Q: What does HSE06 give for a Si dangling bond (backed by three Si, a centre of the Pb family) near the interface of SiO2 on pseudomorphic Si0.75Ge0.25(110) with the in-plane lattice constant of Si (0.9 Å into the Si0.75Ge0.25 from interface 1, total charge 0, reaction: Si• + H2O → Si-OH + H) (remark: one path at one site in one model; the bonds that change differ from those named; the released atom ends up bonded, not free; not checked against measurements)?
A: The reverse barrier is 0.75 eV.

Q: What does RPBE//r2SCAN+rVV10 give for the etch step (*Si)3SiF + HF(g) + NH3(g) → (*Si)2SiF2 + *SiH + NH3(g) (HF breaking the Si-Si back bond, with NH3 as the proton's relay) on Si(111), with one H on each top Si atom (1.15 nm² cell) (remark: r2SCAN+rVV10 missed its lab check on barriers; a higher saddle may lie on the way; the saddle covers only a later part of the step; the saddle covers only part of the step)?
A: The reverse barrier from the adsorbed products is 1.28 eV.